Computed values

Crystal & Symmetry & Method & Fraction of electron scattering due to polar phonons in the pure crystal at room temperature [%] & Best-to-worst-axis S²σ ratio at room temperature from AMSET, at the electron concentration that maximizes the best-axis S²σ & Peak n-type thermoelectric power factor S²σ at room temperature along the most favorable axis, from AMSET [μW/(cm K²)] & Electrical conductivity σ calculated with AMSET for 10¹⁹ cm⁻³ electron doping at room temperature [S/cm] & AMSET carrier mobility at an n-type doping level of 10¹⁹ cm⁻³ and T = 300 K [cm2/V·s] \\
\hline
Sc$_2$Se$_2$Te & Immm & AMSET without the carriers' screening of phonons (r²SCAN's bands fitted to HSE06's, with spin-orbit coupling) & 92 & 1.8 & 16.0 & 88 & 55 \\
SnGeTe2 & R3m & AMSET without the carriers' screening of phonons (r²SCAN's bands fitted to HSE06's, with spin-orbit coupling) & 81 & 1.3 & 39.2 & 342 & 213 \\
ordered ZnSn$_{0.5}$Si$_{0.5}$As$_2$ & I$\bar{4}$ & AMSET without the carriers' screening of phonons (r²SCAN's bands fitted to HSE06's, with spin-orbit coupling) & 93 & 1.4 & 10.8 & 1415 & 883 \\
cubic barium tin oxide & Pm$\bar{3}$m & AMSET (r²SCAN's bands fitted to HSE06's, with spin-orbit coupling) & 97 & 1.0 & 2.9 & 318 & 198 \\
beta-gallia & C2/m & AMSET (r²SCAN's bands fitted to HSE06's, with spin-orbit coupling) & 97 & 1.0 & 3.5 & 233 & 146 \\